DFT results

Compound  Symmetry  Functional  Calculated band gap [eV]
MgMn4Ge3  P4mm  r²SCAN  0.0